Computed values

moganite (SiO2) (space group C2/c)
functional: r²SCAN
shortest distance from O to its first shell of neighbours: 1.611 Å
longest distance from O to its first shell of neighbours: 1.620 Å

Na₂Hf₂O₅ (space group C2/m, #12)
functional: r²SCAN
shortest distance from O to its first shell of neighbours: 1.875 Å
longest distance from O to its first shell of neighbours: 2.617 Å

Ba₂IrNiO₆ (space group Fm3̄m, #225)
functional: HSE
remark: doubtful: two programs disagree under PBEsol
shortest distance from O to its first shell of neighbours: 1.925 Å
longest distance from O to its first shell of neighbours: 2.093 Å

YNbO4 (space group P2/c)
functional: HSE
shortest distance from O to its first shell of neighbours: 1.845 Å
longest distance from O to its first shell of neighbours: 1.960 Å